| crystal | space group | theory | max. long-lived d moment (PM state) [Bohr magnetons] | largest instantaneous d-shell moment m_inst [Bohr magnetons] | quasiparticle mass renormalization |
|---|---|---|---|---|---|
| TiIrAl | P-62m | PBEsol+DMFT | 0.096 | 1.571 | 1.107 |